First-principles data

With r2SCAN meta-GGA, we obtain for Co2GeHf (Fm-3m) a V/N of 13 A^3/atom.